DFT results

We ran PBEsol on Ni2In-type dicobalt germanide and found that its atomic volume is 11.1 A^3/atom.
When PbMg7S6Se2 (P3m1) is calculated with r2SCAN, the atomic volume is 24.8 A^3/atom.